1. bare RuAl(110), Cl atom (in Cl4W; bonded to W; one of 2 alike) of reacted WCl6 (split into Cl4W (on Al and Ru) and 2 × Cl (on Al and Ru)), coverage 1.00 per nm²: r2SCAN on r2SCAN+rVV10 geometries (remark: other products may be lower) ground-state partial charge on Cl from Bader analysis -0.49 e, net Bader charge of the core-ionized chlorine atom, core-hole charge included 0.03 e, change in adsorbate Bader electron population from the ground state to the core-hole state (overestimates electron transfer) 0.88, spread of initial-state Cl 2p3/2 binding-energy shifts over like sites (maximum minus minimum) 0.07 eV
2. Mo(110), with half a layer of O in threefold hollows (2×1), Cl atom (bonded to 3 Mo of the surface) of reacted SiCl4 (split into Cl3Si (on O) and Cl (on Mo)), coverage 0.89 per nm²: r2SCAN on r2SCAN+rVV10 geometries (remark: other products may be lower) ground-state partial charge on Cl from Bader analysis -0.55 e, net Bader charge of the core-ionized chlorine atom, core-hole charge included -0.04 e, change in adsorbate Bader electron population from the ground state to the core-hole state (overestimates electron transfer) 0.50
3. hydroxylated α-Al2O3(0001) (15.3 bridging OH/nm²), Cl atom (bonded to Mo; one of 3 alike) of intact adsorbed MoOCl4, 0.73 nm⁻² coverage: r2SCAN on r2SCAN+rVV10 geometries (remark: a bond of the surface opens; less sure, as electrons probably drifted into a level that the hole pulls down; a charge-transfer final state, so the main line may lie higher) net Bader charge of the core-ionized chlorine atom, core-hole charge included 0.10 e, change in adsorbate Bader electron population from the ground state to the core-hole state (overestimates electron transfer) 0.46
4. pristine rhodium (111) substrate, Cl atom (bonded to 3 Rh of the surface; one of 2 alike) of the adsorbed product of the step MoO2Cl* → MoO2* + Cl* (earlier: MoO2Cl2 dissociates at its bond to Cl), 1.01 nm⁻² coverage: r2SCAN on r2SCAN+rVV10 geometries (remark: the product may have lower forms) ground-state partial charge on Cl from Bader analysis -0.36 e, net Bader charge of the core-ionized chlorine atom, core-hole charge included 0.01 e, change in adsorbate Bader electron population from the ground state to the core-hole state (overestimates electron transfer) 0.68
5. amorphous InGaZnO4 with 6.9 OH per nm², Cl atom (bonded to Mo) of intact adsorbed MoO2Cl2, coverage 0.86 per nm²: r2SCAN on r2SCAN+rVV10 geometries (remark: one small patch, and a learned potential made the glass; the surface is metastable, as it has a lower form; partly dissociated, with a bond stretched by over 18%; at best metastable, as a reacted form is lower; a bond of the surface opens) ground-state partial charge on Cl from Bader analysis -0.56 e, net Bader charge of the core-ionized chlorine atom, core-hole charge included 0.09 e, change in adsorbate Bader electron population from the ground state to the core-hole state (overestimates electron transfer) 0.29
6. Ru(0001) with a quarter monolayer of atomic oxygen adsorbed at hcp hollows in a (2×2) arrangement, Cl atom (bonded to 3 Ru of the surface) of reacted HCl (split into Cl (on Ru) and H (on Ru)), 0.99 nm⁻² coverage: r2SCAN on r2SCAN+rVV10 geometries (remark: other products may be lower) ground-state partial charge on Cl from Bader analysis -0.41 e, net Bader charge of the core-ionized chlorine atom, core-hole charge included 0.00 e, change in adsorbate Bader electron population from the ground state to the core-hole state (overestimates electron transfer) 0.58
7. β-Si3N4 (0001) facet functionalized with NH2 at 6.0/nm² and NH at 6.0/nm², Cl atom (in Cl5Si2; bonded to Si; one of 5 alike) of the adsorbed product of the step N-H* + Si2Cl6 → N-Si(SiCl3)Cl2* + HCl (SiCl3 = trichlorosilyl), 0.67 nm⁻² coverage: r2SCAN on r2SCAN+rVV10 geometries (remark: the product may have lower forms) ground-state partial charge on Cl from Bader analysis -0.73 e, net Bader charge of the core-ionized chlorine atom, core-hole charge included 0.03 e, change in adsorbate Bader electron population from the ground state to the core-hole state (overestimates electron transfer) 0.13, spread of initial-state Cl 2p3/2 binding-energy shifts over like sites (maximum minus minimum) 0.43 eV
8. clean NiSi(010) (Pnma setting, b the shortest axis), Cl atom (bonded to Si of the surface) of reacted TiCl4 (split into Cl3Ti (on Ni and Si) and Cl (on Si)), 0.89 nm⁻² coverage: r2SCAN on r2SCAN+rVV10 geometries (remark: the thin slab distorts; the surface is metastable, as it has a lower form; other products may be lower) ground-state partial charge on Cl from Bader analysis -0.75 e, net Bader charge of the core-ionized chlorine atom, core-hole charge included -0.07 e, change in adsorbate Bader electron population from the ground state to the core-hole state (overestimates electron transfer) 0.45
9. gaseous sulfuryl chloride (SO2Cl2), Cl atom (bonded to S; one of 2 alike), gas phase, single molecule: r2SCAN on r2SCAN+rVV10 geometries ground-state partial charge on Cl from Bader analysis -0.20 e, net Bader charge of the core-ionized chlorine atom, core-hole charge included 0.30 e
10. surface-hydroxylated m-HfO2(001) (7.6 OH_br/nm²), Cl atom (in Cl4Ta; bonded to Ta; one of 2 alike) of the adsorbed product of the step O-H* + TaCl5 → O-TaCl4* + HCl, 0.95 nm⁻² coverage: r2SCAN on r2SCAN+rVV10 geometries (remark: the product may have lower forms) ground-state partial charge on Cl from Bader analysis -0.53 e, net Bader charge of the core-ionized chlorine atom, core-hole charge included 0.11 e, change in adsorbate Bader electron population from the ground state to the core-hole state (overestimates electron transfer) 0.24, spread of initial-state Cl 2p3/2 binding-energy shifts over like sites (maximum minus minimum) 0.13 eV
11. bare Cu(111), Cl atom (bonded to 3 Cu of the surface) of the adsorbed product of the step MoOCl4 → MoOCl3* + Cl*, coverage 1.14 per nm²: r2SCAN on r2SCAN+rVV10 geometries (remark: may be in another magnetic state; the product may have lower forms) ground-state partial charge on Cl from Bader analysis -0.51 e, net Bader charge of the core-ionized chlorine atom, core-hole charge included -0.01 e, change in adsorbate Bader electron population from the ground state to the core-hole state (overestimates electron transfer) 0.56
12. α-cristobalite SiO2(101) surface with 4.9 single silanol groups per nm², Cl atom (bonded to V; accepting an H bond from O; one of 3 alike) of intact adsorbed VOCl3, 0.61 nm⁻² coverage: r2SCAN on r2SCAN+rVV10 geometries ground-state partial charge on Cl from Bader analysis -0.50 e, net Bader charge of the core-ionized chlorine atom, core-hole charge included 0.10 e, change in adsorbate Bader electron population from the ground state to the core-hole state (overestimates electron transfer) 0.10
13. 4H-silicon carbide (space group P63mc), C-Cl pair (C(Si)–Cl(C)), 4H polytype, charge +1, on the C site with 4 Si at 1.88 to 1.90 Å and the Si site with 4 C at 1.88 to 1.89 Å, atom: Cl with 3 Si at 2.24 Å and 1 C at 2.65 Å, part of the defect: DFT (r2SCAN) ground-state q_Bader(Cl) -0.88 e
14. bare AlN(10-10), Cl atom (bonded to Al) of intact adsorbed AlCl3, coverage 1.08 per nm²: r2SCAN on r2SCAN+rVV10 geometries (remark: at best metastable, as a reacted form is lower) ground-state partial charge on Cl from Bader analysis -0.82 e, net Bader charge of the core-ionized chlorine atom, core-hole charge included -0.03 e, change in adsorbate Bader electron population from the ground state to the core-hole state (overestimates electron transfer) 0.18
15. surface-hydroxylated m-ZrO2(-111) (4.5 OH_br/nm²), Cl atom (bonded to Zr of the surface) of reacted Cl2 (split into Cl (on Zr) and ClHO (with OH from the slab, on Zr)), 0.75 nm⁻² coverage: r2SCAN on r2SCAN+rVV10 geometries (remark: other products may be lower) ground-state partial charge on Cl from Bader analysis -0.70 e, net Bader charge of the core-ionized chlorine atom, core-hole charge included 0.02 e, change in adsorbate Bader electron population from the ground state to the core-hole state (overestimates electron transfer) 0.29
16. p(2×2) asymmetric-dimer reconstruction of clean Si(100), Cl atom (in Cl2MoO; bonded to Mo; Cl-Mo 2.32 Å) of reacted MoOCl4 (split into Cl2MoO (on Si) and 2 × Cl (on Si)), 0.85 nm⁻² coverage: r2SCAN on r2SCAN+rVV10 geometries (remark: other products may be lower) ground-state partial charge on Cl from Bader analysis -0.54 e
17. bare Ir(111), Cl atom (bonded to B, and to Ir of the surface; one of 2 alike) of intact adsorbed BCl3, coverage 0.98 per nm²: r2SCAN on r2SCAN+rVV10 geometries (remark: at best metastable, as a reacted form is lower) ground-state partial charge on Cl from Bader analysis -0.52 e, net Bader charge of the core-ionized chlorine atom, core-hole charge included -0.02 e, change in adsorbate Bader electron population from the ground state to the core-hole state (overestimates electron transfer) 0.64
18. fully oxygen-covered TiN(111), with the O adatoms extending the N sublattice and a third of them carrying H, Cl atom (in ClMoO2; bonded to Mo) of the adsorbed product of the step O-H* + MoO2Cl2 → O-MoO2Cl* + HCl, 1.08 nm⁻² coverage: r2SCAN on r2SCAN+rVV10 geometries (remark: an idealized termination; the product may have lower forms) ground-state partial charge on Cl from Bader analysis -0.47 e, net Bader charge of the core-ionized chlorine atom, core-hole charge included 0.05 e, change in adsorbate Bader electron population from the ground state to the core-hole state (overestimates electron transfer) 0.84
19. a-Ta2O5 with OH coverage of 4.7 nm⁻², Cl atom (in Cl2HHfO; bonded to Hf; accepting an H bond from O; one of 2 alike) of the adsorbed product of the step O-HfCl3* + H2O → O-HfCl2(OH)* + HCl (earlier: HfCl4 binds at O-H and loses Cl as HCl), 0.79 nm⁻² coverage: r2SCAN on r2SCAN+rVV10 geometries (remark: one small patch, and a learned potential made the glass; the surface is metastable, as it has a lower form; the product may have lower forms) ground-state partial charge on Cl from Bader analysis -0.70 e, net Bader charge of the core-ionized chlorine atom, core-hole charge included 0.05 e, change in adsorbate Bader electron population from the ground state to the core-hole state (overestimates electron transfer) 0.17
20. (001)-oriented anatase TiO2 after surface hydroxylation (4.7 × 10¹⁴ terminal OH groups/cm²), Cl atom (in Cl3Ti; bonded to Ti, and to Ti of the surface) of the adsorbed product of the step O-H* + TiCl4 → O-TiCl3* + HCl, 0.78 nm⁻² coverage: r2SCAN on r2SCAN+rVV10 geometries (remark: the real surface's full reconstruction is left out; the product may have lower forms) ground-state partial charge on Cl from Bader analysis -0.62 e, net Bader charge of the core-ionized chlorine atom, core-hole charge included 0.04 e, change in adsorbate Bader electron population from the ground state to the core-hole state (overestimates electron transfer) 0.23
21. pristine tungsten (110) substrate, Cl atom (bonded to 3 W of the surface; one of 3 alike) of reacted MoCl5 (split into Cl2Mo (on W) and 3 × Cl (on W)), 0.88 nm⁻² coverage: r2SCAN on r2SCAN+rVV10 geometries (remark: other products may be lower) ground-state partial charge on Cl from Bader analysis -0.63 e, net Bader charge of the core-ionized chlorine atom, core-hole charge included -0.12 e, change in adsorbate Bader electron population from the ground state to the core-hole state (overestimates electron transfer) 0.56, spread of initial-state Cl 2p3/2 binding-energy shifts over like sites (maximum minus minimum) 0.07 eV
22. p(2×2) asymmetric-dimer reconstruction of clean Ge(100), Cl atom (bonded to Ge of the surface) of reacted SiH2Cl2 (split into ClH2Si (on Ge) and Cl (on Ge)), 0.78 nm⁻² coverage: r2SCAN on r2SCAN+rVV10 geometries (remark: other products may be lower) ground-state partial charge on Cl from Bader analysis -0.57 e, net Bader charge of the core-ionized chlorine atom, core-hole charge included 0.07 e, change in adsorbate Bader electron population from the ground state to the core-hole state (overestimates electron transfer) 0.29
23. hydroxylated bixbyite Y2O3(111), with 3.1 bridging OH per nm², Cl atom (in Cl3Hf; bonded to Hf, and to Y of the surface) of the adsorbed product of the step O-H* + HfCl4 → O-HfCl3* + HCl, coverage 0.52 per nm²: r2SCAN on r2SCAN+rVV10 geometries (remark: the product may have lower forms) ground-state partial charge on Cl from Bader analysis -0.75 e, net Bader charge of the core-ionized chlorine atom, core-hole charge included 0.00 e, change in adsorbate Bader electron population from the ground state to the core-hole state (overestimates electron transfer) 0.19